When electron-impact cracking of LaCl3(C2H4) gas to LaCl2(C2H4)⁺ + Cl + 2e⁻ is calculated with B2GP-PLYP-D3(BJ)//ωB97X-D3(BJ) (remark: not checked against measurements), the thermodynamic threshold energy at 0 K is 10.94 eV.

When the reaction Al(CH3)2Cl* + ScI3* → Al(CH3)2ClI* + ScI2* on the Al/Sc-terminated Al3Sc(111) surface is calculated with RPBE//rev-vdW-DF2 (remark: this method puts whole depositions too far uphill), the energy change of the surface reaction, each species adsorbed on its own is 0.90 eV.